Computed values

## interstitial hydrogen in amorphous InGaZnO4 quenched at 270 K/ps, defect charge -1, OH group bound through O to Ga, In and Zn at 1.91, 2.24 and 2.33 Å, respectively, next-nearest O at 1.98 Å from H
DFT (r2SCAN) results
remark: a learned potential made the glass; this method's wavenumbers just missed their lab check
harmonic O-H stretch wavenumber: 3570 cm-1
O-H bond length: 0.973 Å
Bader charge of H: 0.60 e